Simulation summary

Sc₂Pd₂Ga (space group Immm, orthorhombic) / SevenNet-0 (machine-learned potential) / lowest Γ-point phonon frequency excluding acoustic modes (imaginary reported as negative) 57.85 1/cm